We ran r2SCAN meta-GGA on an In atom (with a share of the trapped electrons; neighbours O at 2.15, 2.21, 2.23, 2.24 and 2.30 Å; nearest metal In at 2.90 Å; 4.12 Å from the defect) at interstitial H (charge -1; as a hydroxyl; nearest metals In at 2.6 Å, In at 2.6 Å, In at 2.7 Å, Ga at 2.8 Å and In at 2.8 Å) in amorphous InGaZnO_x (In/Ga/Zn molar ratio 2/2/1) (remark: not checked against measurements; a learned potential made the glass; it may ionize in a larger cell; metals trap two of the electrons, and in HSE06 such forms are almost never as stable as charge +1; without the cell's charged background, about 0.2 eV higher per unit of positive charge; with the core hole its sign may differ) and found that its initial-state In 1s binding-energy shift (relative to its element's mean in the defect-free film) is 0.11 eV and its initial-state In 1s binding-energy shift (relative to the same atom without the defect) is -0.27 eV.
We ran r2SCAN meta-GGA on an In atom (bonded to 4 O and 1 H; to 5 O without the defect; 1.87 Å from the defect) at an O vacancy holding one H (charge +1; as H on metal; the missing O was bonded to 2 In and 2 Zn; nearest metals Zn at 1.9 Å, In at 2.0 Å, In at 2.4 Å, Zn at 2.5 Å and Zn at 3.8 Å) in InGaZnO4 with an amorphous structure (remark: not checked against measurements; a learned potential made the glass; without the cell's charged background, about 0.2 eV higher per unit of positive charge; with the core hole its sign may differ) and found that its initial-state In 1s binding-energy shift (relative to its element's mean in the defect-free film) is 0.54 eV and its initial-state In 1s binding-energy shift (relative to the same atom without the defect) is 0.47 eV.
When an In atom (bonded to 5 O; to 6 O without the defect; 3.15 Å from the defect) at interstitial H (charge -1; as H on metal; nearest metals In at 1.8 Å, In at 2.1 Å, In at 2.9 Å, In at 2.9 Å and In at 3.2 Å) in amorphous InGaZnO_x (In/Ga/Zn molar ratio 10/1/1) is calculated with r2SCAN meta-GGA (remark: not checked against measurements; a learned potential made the glass; usually not the lowest form at this charge; without the cell's charged background, about 0.2 eV higher per unit of positive charge; with the core hole its sign may differ), the initial-state In 1s binding-energy shift (relative to its element's mean in the defect-free film) is 0.15 eV and the initial-state In 1s binding-energy shift (relative to the same atom without the defect) is 0.37 eV.
We ran r2SCAN meta-GGA on an In atom (bonded to 4 O; to 5 O without the defect; 2.48 Å from the defect) at an O vacancy (charge 0; the missing O was bonded to 3 In; nearest metals In at 1.8 Å, In at 1.8 Å, In at 2.5 Å, In at 3.4 Å and In at 3.7 Å) in In2O3 with an amorphous structure (remark: not checked against measurements; a learned potential made the glass; with the core hole its sign may differ) and found that its initial-state In 1s binding-energy shift (relative to its element's mean in the defect-free film) is 0.64 eV and its initial-state In 1s binding-energy shift (relative to the same atom without the defect) is 0.57 eV.